W diffusion along the Σ11 (113)[1-10] symmetric tilt grain boundary in fcc Ir
functional: r²SCAN
remark: this method missed its lab check
segregation energy from the Ir lattice interior, most stable bulk site as reference (negative = stable segregation): -0.05 eV

Cl diffusion along the coincidence interface of Ir(111) with N-terminated wurtzite AlN(000-1), near-coincidence 4:3 cell, rotated through 30°, AlN layer under 1% and 1% in-plane strain
functional: GGA-PBEsol
remark: the same calculation in r2SCAN missed its lab check; an idealized interface
segregation energy from the Ir lattice interior, most stable bulk site as reference (negative = stable segregation): -2.90 eV

O diffusion along the coincident-site Ir(111)/TaN(0001) heterointerface (N-terminated, WC-type TaN), near-coincidence 16:13 cell, rotated through 13.9°, TaN layer under 2.7% and 2.7% in-plane strain
functional: GGA-PBEsol
remark: the same calculation in r2SCAN missed its lab check; an idealized interface; metastable, as the host can rebuild around the defect; some host atoms leave their sites in the lowest form
segregation energy from the Ir lattice interior, most stable bulk site as reference (negative = stable segregation): -2.47 eV

S migration along the coincidence-lattice interface of Ir(111) with Si-terminated 3C-SiC(111), near-coincidence 4:3 cell, rotated through 30°, SiC layer under 1.9% and 1.9% in-plane strain
functional: r²SCAN
remark: this method missed its lab check; an idealized interface
segregation energy from the Ir lattice interior, most stable bulk site as reference (negative = stable segregation): -1.23 eV